Computed values

Calculations on a defect pair of a sulfur substitutional and interstitial oxygen in diamond cubic silicon (net spin 0 μB at charge +2 and 1 μB at charge +1) with r2SCAN (remark: such energies were too low in their lab check) yield a vertical emission energy for radiative capture of an electron by the defect in charge state +2 of 0.48 eV, a vertical electron photoionization energy of the defect in charge state +1 of 0.77 eV and a vertical optical ionization energy, hole to the valence band, initial charge state +2 of 0.29 eV.
With HISS, we obtain for iridium incorporated on the titanium sublattice in rutile titanium dioxide (net spin 1 μB at charge 0 and 0 μB at charge -1) (remark: depends on the cell's size; the host also self-traps holes; such values missed their lab check) an E_em for hole capture at q = -1 (vertical, if radiative) of 1.64 eV and a vertical optical ionization energy, hole to the valence band, initial charge state 0 of 3.16 eV.
With HISS, we obtain for a defect pair of oxygen incorporated on the nitrogen sublattice and interstitial hydrogen in α-gallium nitride (net spin 1 μB at charge +1 and 0 μB at charge 0, in a metastable form at charge +1) (remark: one charge is never the lowest (negative U); the pair isn't bound at some charges; such values missed their lab check) a vertical emission energy for radiative capture of an electron by the defect in charge state +1 of 1.14 eV, a vertical electron photoionization energy of the defect in charge state 0 of 3.68 eV, an E_em for hole capture at q = 0 (vertical, if radiative) of 0.38 eV and a vertical optical ionization energy, hole to the valence band, initial charge state +1 of 2.92 eV.
With r2SCAN, we obtain for Te on O's site in bixbyite In2O3 in Ia-3 (net spin 1 μB at charge +3 and 0 μB at charge +2, in a metastable form at charge +2) (remark: it has rearranged away from the named sites; one charge is never the lowest (negative U); the host also self-traps holes; such energies were too low in their lab check) an E_em for hole capture at q = +2 (vertical, if radiative) of 0.10 eV.
Calculations on Cl on C's site next to a vacancy of Si in 4H-SiC in P63mc (on the hexagonal site of C and the quasi-cubic site of Si, net spin 1 μB at charge 0 and 0 μB at charge -1) with HSE06 (remark: such energies were too low in their lab check) yield a vertical emission energy for radiative capture of an electron by the defect in charge state 0 of 0.83 eV, a vertical electron photoionization energy of the defect in charge state -1 of 1.58 eV, an E_em for hole capture at q = -1 (vertical, if radiative) of 1.56 eV and a vertical optical ionization energy, hole to the valence band, initial charge state 0 of 2.31 eV.
With r2SCAN, we obtain for F on O's site in HfZrO4 in Pc (on the O site with 1 Hf + 2 Zr neighbours at a mean 2.11 Å, net spin 0 μB at charge +1 and 1 μB at charge 0, in a metastable form at charge +1) (remark: the host also self-traps holes; such energies were too low in their lab check) an E_em for hole capture at q = 0 (vertical, if radiative) of 3.65 eV.
Calculations on a gallium-site vacancy in zinc-blende gallium phosphide (net spin 2 μB at charge -1 and 1 μB at charge -2) with HSE06 (remark: such energies were too low in their lab check) yield a vertical emission energy for radiative capture of an electron by the defect in charge state -1 of 1.20 eV, a vertical electron photoionization energy of the defect in charge state -2 of 1.63 eV, an E_em for hole capture at q = -2 (vertical, if radiative) of 0.63 eV and a vertical optical ionization energy, hole to the valence band, initial charge state -1 of 1.06 eV.
With HISS, we obtain for gold incorporated on the aluminum sublattice in alpha-alumina in R-3c (net spin 1 μB at charge -1 and 0 μB at charge -2) (remark: such values missed their lab check) a vertical emission energy for radiative capture of an electron by the defect in charge state -1 of 2.75 eV, a vertical electron photoionization energy of the defect in charge state -2 of 6.26 eV, an E_em for hole capture at q = -2 (vertical, if radiative) of 3.18 eV and a vertical optical ionization energy, hole to the valence band, initial charge state -1 of 6.69 eV.
With HSE06, we obtain for N on O's site in hexagonal La2O3 in P-3m1 (net spin 0 μB at charge +5 and 1 μB at charge +4) (remark: an unsure charge correction; such energies were too low in their lab check) a vertical emission energy for radiative capture of an electron by the defect in charge state +5 of 2.67 eV.
With DD-r2SCAN, we obtain for nickel incorporated on the yttrium sublattice in cubic yttrium oxide in Ia-3 (on the Y site with 6 O neighbours at a mean 2.28 Å, net spin 1 μB at charge -2 and 0 μB at charge -3, in a metastable form at charge -3) (remark: it has rearranged away from the named sites; the host also self-traps holes; such values missed their lab check) an E_em for hole capture at q = -3 (vertical, if radiative) of 5.15 eV.
With HISS, we obtain for C on O's site in HfO2 in Pca21 (on the O site with 4 Hf neighbours at a mean 2.18 Å, net spin 0 μB at charge +2 and 1 μB at charge +1, in a metastable form at charge +2) (remark: such values missed their lab check) a vertical emission energy for radiative capture of an electron by the defect in charge state +2 of 2.20 eV, a vertical electron photoionization energy of the defect in charge state +1 of 5.27 eV, an E_em for hole capture at q = +1 (vertical, if radiative) of 1.69 eV and a vertical optical ionization energy, hole to the valence band, initial charge state +2 of 4.77 eV.
With HSE06, we obtain for rhenium incorporated on the zinc sublattice in zincite (zinc oxide) (net spin 1 μB at charge +4 and 2 μB at charge +3) (remark: an unsure charge correction; such energies were too low in their lab check) a vertical emission energy for radiative capture of an electron by the defect in charge state +4 of 1.42 eV and a vertical optical ionization energy, hole to the valence band, initial charge state +4 of 1.13 eV.
Calculations on a defect pair of hafnium incorporated on the indium sublattice and interstitial fluorine in IGZO (InGaZnO4) in P2/m (with its cations ordered, on the In site with 6 O neighbours at a mean 2.19 Å, net spin 1 μB at charge +1 and 0 μB at charge 0, in a metastable form at charge +1) with HSE06 (remark: such energies were too low in their lab check) yield a vertical emission energy for radiative capture of an electron by the defect in charge state +1 of 0.73 eV and a vertical optical ionization energy, hole to the valence band, initial charge state +1 of 2.29 eV.
Calculations on iridium incorporated on the tin sublattice in tetragonal rutile tin dioxide (net spin 1 μB at charge +2 and 2 μB at charge +1) with HSE06 (remark: such energies were too low in their lab check) yield a vertical emission energy for radiative capture of an electron by the defect in charge state +2 of 1.83 eV and a vertical optical ionization energy, hole to the valence band, initial charge state +2 of 1.03 eV.
With HSE06, we obtain for technetium incorporated on the aluminum sublattice in wurtzite aluminum nitride (net spin 2 μB at charge +2 and 1 μB at charge +1) (remark: such energies were too low in their lab check) a vertical emission energy for radiative capture of an electron by the defect in charge state +2 of 3.04 eV, a vertical electron photoionization energy of the defect in charge state +1 of 4.44 eV, an E_em for hole capture at q = +1 (vertical, if radiative) of 1.16 eV and a vertical optical ionization energy, hole to the valence band, initial charge state +2 of 2.55 eV.
With HSE06, we obtain for a nitrogen-site vacancy in cubic boron nitride (net spin 1 μB at charge +2 and 0 μB at charge +1) (remark: such energies were too low in their lab check) a vertical emission energy for radiative capture of an electron by the defect in charge state +2 of 4.12 eV and a vertical optical ionization energy, hole to the valence band, initial charge state +2 of 1.67 eV.
Calculations on Cl on O's site in monoclinic ZrO2 in P21/c (on the O site with 3 Zr neighbours at a mean 2.09 Å, net spin 1 μB at charge 0 and 0 μB at charge -1) with HSE06 (remark: the host also self-traps holes; such energies were too low in their lab check) yield an E_em for hole capture at q = -1 (vertical, if radiative) of 4.52 eV.
Calculations on a defect pair of gallium incorporated on the silicon sublattice and zirconium incorporated on the silicon sublattice in α-quartz silica in P3_221 (net spin 2 μB at charge +1 and 1 μB at charge 0, in a metastable form at charge +1) with DD-r2SCAN (remark: the same atoms are lower as another defect; such values missed their lab check) yield a vertical emission energy for radiative capture of an electron by the defect in charge state +1 of 7.12 eV, a vertical electron photoionization energy of the defect in charge state 0 of 10.22 eV, an E_em for hole capture at q = 0 (vertical, if radiative) of 0.36 eV and a vertical optical ionization energy, hole to the valence band, initial charge state +1 of 3.46 eV.
Calculations on iron incorporated on the germanium sublattice in tetragonal germanium dioxide (net spin 3 μB at charge +1 and 2 μB at charge 0) with r2SCAN (remark: one charge would lose its carrier to a band; such energies were too low in their lab check) yield a vertical emission energy for radiative capture of an electron by the defect in charge state +1 of 2.00 eV and a vertical optical ionization energy, hole to the valence band, initial charge state +1 of 0.50 eV.
With HISS, we obtain for Al on Sc's site in cubic Sc2O3 in Ia-3 (on the Sc site with 6 O neighbours at a mean 2.12 Å, net spin 1 μB at charge +1 and 0 μB at charge 0, in a metastable form at charge +1) (remark: such values missed their lab check) a vertical emission energy for radiative capture of an electron by the defect in charge state +1 of 4.17 eV and a vertical optical ionization energy, hole to the valence band, initial charge state +1 of 2.48 eV.
With HISS, we obtain for rhenium incorporated on the gallium sublattice in β-gallium oxide in C2/m (on the Ga site with 6 O neighbours at a mean 2.00 Å, net spin 1 μB at charge +3 and 2 μB at charge +2) (remark: such values missed their lab check) a vertical emission energy for radiative capture of an electron by the defect in charge state +3 of 2.83 eV and a vertical electron photoionization energy of the defect in charge state +2 of 5.06 eV.
With DD-r2SCAN, we obtain for antimony incorporated on the zinc sublattice in zinc-blende ZnTe (net spin 1 μB at charge 0 and 0 μB at charge -1) (remark: such values missed their lab check) a vertical emission energy for radiative capture of an electron by the defect in charge state 0 of 0.26 eV, a vertical electron photoionization energy of the defect in charge state -1 of 1.50 eV, an E_em for hole capture at q = -1 (vertical, if radiative) of 0.99 eV and a vertical optical ionization energy, hole to the valence band, initial charge state 0 of 2.23 eV.
Calculations on a defect pair of antimony incorporated on the silicon sublattice and a silicon-site vacancy in zinc-blende SiGe (an ordered alloy, net spin 1 μB at charge 0 and 2 μB at charge -1) with HSE06 (remark: the same atoms are lower as another defect; the spin is unsure; such energies were too low in their lab check) yield a vertical emission energy for radiative capture of an electron by the defect in charge state 0 of 0.48 eV, a vertical electron photoionization energy of the defect in charge state -1 of 0.70 eV, an E_em for hole capture at q = -1 (vertical, if radiative) of 0.39 eV and a vertical optical ionization energy, hole to the valence band, initial charge state 0 of 0.62 eV.
With DD-r2SCAN, we obtain for a defect pair of carbon incorporated on the nitrogen sublattice and a nitrogen-site vacancy in beta-silicon nitride (on the N site with 3 Si neighbours at a mean 1.73 Å and the N site with 3 Si neighbours at a mean 1.74 Å, net spin 0 μB at charge 0 and 1 μB at charge -1) (remark: such values missed their lab check) a vertical emission energy for radiative capture of an electron by the defect in charge state 0 of 1.21 eV, a vertical electron photoionization energy of the defect in charge state -1 of 4.11 eV, an E_em for hole capture at q = -1 (vertical, if radiative) of 2.84 eV and a vertical optical ionization energy, hole to the valence band, initial charge state 0 of 5.74 eV.